compound, space group, method, CIELAB lightness L*, CIELAB a*, b* (CIELAB color), chroma C*
BiPt2Sc2, "P4/mbm, no. 127", DFT-r2SCAN, 82, 1, 7, 7
Sc3Rh4Si4, Immm, DFT-r2SCAN, 76, 2, 0.00, 2